Calculated properties

We ran OFR2 on Ge1 Hf1 Ta1 [P4/nmm, #129] and found that its E_f is -0.6 eV/atom. We ran rev-vdW-DF2 on Al2 Ga1 Se3 [C2/m, #12] and found that its average volume per atom is 25 A^3/atom.